Simulation summary

Q: What does AM05 give for HfSn2 [Cmcm] (-2.25% biaxial strain in the (001) plane)?
A: The N(E) within ~0.2 eV of EF is 0.375 states/eV per atom, the E(ε) − E(0) is 9.844 meV atom⁻¹ and the half-trace of the in-plane stress tensor (compression negative) is -3.240 GPa.